DFT results

[r2SCAN+rVV10] Li3CaCuTe3 (space group P2_1/m), (10-1)-oriented surface: surface energy = 0.4 J/m²
[r2SCAN meta-GGA] CuBeO2 (space group P4_2/mmc), (100)-oriented surface: work function = 5.3 eV
[PBEsol+DMFT at 600 K with a fixed double counting, paramagnetic] LiMgCr6GaC3 (space group P2/m): paramagnet's gap by DMFT = 0.0 eV, mass enhancement by DMFT = 1.44, electronic heat capacity coefficient γ by DMFT, per formula unit = 27.5 mJ/(mol K²), largest instantaneous local moment along one axis by DMFT = 2.07 μB, paramagnet's largest lasting local moment along one axis by DMFT = 0.57 μB
[r2SCAN+DMFT at 600 K with a fixed double counting] Li2BaFeAlAs3 (space group Pmmn), double counting: fixed, bands: r2scan, kelvin: 600: magnetic ions' share of the states at the poorer edge of the gap by DMFT, taken as 0 if there is no gap or a wide band sets it = 0.00 %
[r2SCAN+DMFT on the frontier bands at 600 K, paramagnetic] V2O3 (space group Pbcn), bands: r2scan, kelvin: 600: lasting local moment by DMFT on the frontier bands = 2 μB
[HSE06 hybrid DFT] eta-Ta2N3: computed band gap = 0.0 eV
[r2SCAN+U, by a search for non-collinear orders] Fe3TiO6 (space group Cm): net moment with spins free to turn = 0.49 μB per formula unit
[r2SCAN meta-GGA] BaAl2TeO6 (space group P4mm): density = 6.03 g/cm³, energy above competing phases = 188 meV/atom, cohesive energy = 5.37 eV/atom